First-principles data

Ga2 Ge1 Mg1 N4 [I-42m]
functional: HSE
calculated E_g: 3.4 eV

Au6 Ba12 Rh1 [R-3]
functional: r²SCAN
calculated E_g: 0.0 eV

NaAg2Np3S8 [R3m]
functional: HSE
calculated E_g: 0.1 eV

Cs3ZrF7 [Cm]
functional: HSE
calculated E_g: 7.7 eV

Cs2NaFeF6 [Fm-3m]
functional: HSE
calculated E_g: 5.3 eV

Li8 S1 Sb2 [Immm]
functional: HSE
calculated E_g: 1.2 eV

CuC10N2H6Br6 [P-1]
functional: HSE
calculated E_g: 2.8 eV

Cd1 O12 Pu3 Rb4 [Im-3m]
functional: HSE
calculated E_g: 2.0 eV

C14H14ClN3O [P-1]
functional: HSE
calculated E_g: 4.5 eV

Y2PdCu2 [C2/m]
functional: r²SCAN
calculated E_g: 0.0 eV

C10H12CuN8O [P-1]
functional: r²SCAN+rVV10
calculated E_g: 1.5 eV

Cr1 O12 P3 Ti1 Zn1 [R3c]
functional: HSE
calculated E_g: 3.8 eV

Ag1 In1 Mn2 S4 [I-42m]
functional: HSE
calculated E_g: 2.6 eV

cobalt tetraborate (CoB4O7) [Cmcm]
functional: HSE
calculated E_g: 5.1 eV

Y2HfIr2In3 [Amm2]
functional: r²SCAN
calculated E_g: 0.0 eV

S4 Ta2 Ti1 [C2/m]
functional: HSE
calculated E_g: 0.0 eV

Cr3 Mg2 S8 Sc1 [R-3m]
functional: r²SCAN
calculated E_g: 1.9 eV

boron tribromide (BBr3) [P63/m]
functional: HSE
calculated E_g: 4.8 eV

Ni1 O8 Os2 Tl1 [P-3]
functional: HSE
calculated E_g: 0.0 eV

Bi2Ti2O7 [C2/m]
functional: GW (G0W0@r²SCAN)
calculated E_g: 4.2 eV
expt.: Bi2Ti2O7 (Fd-3m): band gap = 2.9 eV (powder)

Np1 O8 Pu1 Y2 [Pmmm]
functional: HSE
calculated E_g: 1.6 eV

rubidium hexafluoromanganate(IV) (Rb2MnF6) [Fm-3m]
functional: r²SCAN+U
calculated E_g: 4.1 eV

Bi1 H1 Na2 Sr1 [P4/mmm]
functional: HSE
calculated E_g: 0.7 eV

As1 O1 Ru1 Sm1 [P4/nmm]
functional: HSE
remark: 4f levels left out
calculated E_g: 0.0 eV